First-principles data

Al5InAs6 (space group Cm) by r2SCAN meta-GGA → computed E_g 1.79 eV